Computed values

Compound  System  Theory  Remark  Result
reaction CH2C(C)CH* → CH2CC* + CH* on Al-terminated RuAl(100) precovered with 1.9 tmm per nm²  1.07 nm² cell, tmm: trimethylenemethane  rev-vdW-DF2  the barrier may be far too high, as the path may not begin at the reactant's lowest pose  transition-state imaginary-mode wavenumber with immobile slab atoms, sign dropped 211 cm⁻¹
reaction RuCp2* → Ru(Cp)* + (Cp)* on Ru(10-15) precovered with 1.8 (Cp) per nm²  1.69 nm² cell  rev-vdW-DF2  -  transition-state imaginary-mode wavenumber with immobile slab atoms, sign dropped 45 cm⁻¹; Q$_{ads}$^TS (Bader, net) -0.51 e; ZPE correction to E$_a$,fwd 0.02 eV
reaction of adsorbed MoO$_2$F$_2$ with adsorbed B to give adsorbed MoO$_2$F and adsorbed BF on Mo(110) pre-covered with 23.2 B atoms per nm²  1.12 nm² cell  rev-vdW-DF2  -  transition-state imaginary-mode wavenumber with immobile slab atoms, sign dropped 297 cm⁻¹; Q$_{ads}$^TS (Bader, net) -0.53 e